DFT results

According to rev-vdW-DF2, the dissociation of adsorbed CHCC(C)CHCHC into adsorbed CCHCHC(C)CC and H on Ir(211) (remark: not checked against measurements) has a reaction energy (each species adsorbed separately) of 0.03 eV.

According to HSE06, an antimony atom occupying a hafnium lattice site (Sb_Hf) in hafnium zirconium oxide HfZrO₄ (Cmmm) (chemical potentials referenced to the elemental phases) (remark: a hybrid suits this metal reservoir poorly; not checked against measurements) has a formation energy with Fermi level in mid gap of 6.75 eV, a most stable charge with Fermi level in mid gap of 1 e, a formation energy with Fermi level at valence band top (charge +1) of 4.09 eV and a formation energy with Fermi level at valence band top (charge -1) of 11.01 eV.

According to PW6B95-D3(BJ)//ωB97X-D3(BJ), the gas-phase ligand exchange Cu(acac)2 + SiH2Cl2 → CuH(acac) + SiHCl2OC(CH3)(CHC(CH3)(O)) (acac: acetylacetonate) (remark: not checked against measurements; the saddle lies below the separated products) has an activation enthalpy at 298 K (from separated reactants, doublet path) of 38.4 kJ/mol.

At the B3LYP-D4/C-PCM with no outer waters level, aqueous [Bi(NH3)3(H2O)3]³⁺ (roughly octahedral, singlet) shows a shortest bond length from Bi to ammonia of 2.384 Å, a longest bond length from Bi to ammonia of 2.389 Å, a shortest bond length from Bi to water of 2.599 Å and a longest bond length from Bi to water of 2.613 Å.

At the DD-PBE0 on HSE06 geometries level, Al on Ga's site next to interstitial N in wurtzite GaN (P63mc) (charge +2, spin 1/2, about C1 symmetry, nucleus: N with 1 N at 1.18 Å and 1 Al at 1.91 Å, part of the defect and with the most spin) shows an isotropic ¹⁴N hyperfine coupling a of 15.9 MHz, an axial ¹⁴N hyperfine coupling b (A∥ = a + 2b) of 29.5 MHz, a quadrupole coupling eQVzz/h of ¹⁴N of 5.24 MHz and a net spin on the atom (in its Voronoi cell) of 0.522 electrons.

At the ωB97M-V//r2SCAN+rVV10 level, the reaction O-H* + SiMe3(NC4H8) → O-SiMe3* + pyrrolidine (first ligand exchange) on α-cristobalite SiO₂(101) surface with a single-silanol density of 4.9 nm⁻² (1.63 nm² slab cell) (remark: not checked against measurements) shows an adsorption energy before reaction (negative if bound) of -1.04 eV, a reaction energy (from the separated reactants to the separated products) of -0.86 eV and a reaction energy (from the separated reactants to the separated products, at the best site found) of -0.96 eV.

At the HSE06 on r2SCAN geometries level, a Ga atom (bonded to 5 O; 3.66 Å from the defect) at an O vacancy holding one H (charge -1; as H on metal; the missing O was bonded to 3 Ga and 1 Zn; nearest metals Ga at 2.0 Å, Ga at 2.2 Å, Ga at 2.4 Å, Zn at 2.4 Å and Ga at 3.0 Å) in amorphous mixed oxide of indium, gallium and zinc in the atomic proportions 1:3:2 (remark: such values missed their lab check; a learned potential made the glass; it may ionize in a larger cell; metals trap two of the electrons, and in HSE06 such forms are almost never as stable as charge +1; includes a lasting rearrangement of the glass) shows a quadrupole coupling C_Q of ⁷¹Ga of -10.3 MHz.

At the GGA-PBEsol level, Al₃Ir (amorphous) (melt-and-quench method) (remark: a learned potential made the glass) shows a density of states at the Fermi level of 0.28 states/(eV atom) and an energy above the P63/mmc crystal of 0.160 eV/atom.

At the LAK with a full core hole on r2SCAN geometries level, an O atom (of a hydroxyl; neighbours In at 2.10 Å (which has 4 O), In at 2.26 Å (6 O); H at 0.979 Å; 0.98 Å from the defect) at interstitial H (charge +1; as a hydroxyl; nearest metals Zn at 2.5 Å, Zn at 2.6 Å, In at 2.6 Å, In at 2.6 Å and In at 2.8 Å) in amorphous mixed oxide of indium, gallium and zinc in the atomic proportions 5:1:6 (remark: such values missed their lab check; a learned potential made the glass) shows a shift of the onset of the O K-edge absorption (relative to the same atom without the defect) of 1.99 eV and a shift of the centroid of the O K-edge absorption (relative to the same atom without the defect) of 0.76 eV.

At the HSE06 on r2SCAN+rVV10 geometries level, a free-standing (111) film of 3 cation layers cut from cubic P-43m HfO2 (bare, held to its symmetry) (remark: not checked against measurements; keeps its phase only while its symmetry is held; the k-mesh can miss a band edge) shows an electron affinity (from the bulk band edge, face with the higher vacuum level) of 2.40 eV and an electron affinity (from the bulk band edge, face with the lower vacuum level) of 2.37 eV.

At the ωB97M-V//ωB97X-D3(BJ) level, IrH(PF₃)₃⁻ formation through loss of neutral PF₃ in DEA to gaseous IrH(PF₃)₄ (remark: not checked against measurements) shows a thermochemical threshold energy at 0 K of -0.29 eV.

At the ωB97X-D3(BJ) level, gaseous MoF3Cl3⁺ (doublet, cation of: trichlorotrifluoromolybdenum) shows a lowest Hirshfeld spin population on one F atom of -0.01, a highest Hirshfeld spin population on one F atom of 0.00, a lowest Hirshfeld spin population on one Cl atom of 0.00 and a highest Hirshfeld spin population on one Cl atom of 0.59.

According to a collision-limit estimate on CCSD(T)//PBE0-D3(BJ), the gas-phase reaction TaCl5(PMe3) → TaCl5 + PMe3 (remark: not checked against measurements) has a log10 of an upper bound on the high-pressure rate constant in s⁻¹ (200 °C) of 3.4, a log10 of an upper bound on the high-pressure rate constant in s⁻¹ (300 °C) of 5.9 and a log10 of an upper bound on the high-pressure rate constant in s⁻¹ (400 °C) of 7.7.

At the unimolecular rate theory on ωB97M(2)//PBE0-D3(BJ) level, gaseous CH3NH2 (10 Pa in 100 Pa of N2) (remark: the same calculation in ωB97M-V missed its lab check on main-group rates) shows a log10 of an upper bound on the total one-step unimolecular decomposition rate in s⁻¹ (100 °C) of -33.7, a log10 of an upper bound on the total one-step unimolecular decomposition rate in s⁻¹ (200 °C) of -23.5, a log10 of an upper bound on the total one-step unimolecular decomposition rate in s⁻¹ (300 °C) of -16.8 and a log10 of an upper bound on the total one-step unimolecular decomposition rate in s⁻¹ (400 °C) of -12.2.

According to rev-vdW-DF2 on r2SCAN+rVV10 geometries, one CH4 molecule in hydrogenated amorphous carbon (a-C:H, 36 at.% H, C₉₆H₅₄ cell) (most favorable site in one cell, center to nearest glass atom 2.63 Å before insertion, shortest contact after insertion 2.10 Å for H–H) (remark: not checked against measurements; the glass is a bond-switching model) has a solution energy (from the free gas, negative if bound) of -0.27 eV.

According to ωB97X-D3(BJ), gaseous WCl4(OH) (name: tetrachloro(hydroxo)tungsten) has a highest Hirshfeld spin population on one Cl atom of 0.08 and a Hirshfeld spin population on the hydroxo ligand of -0.01.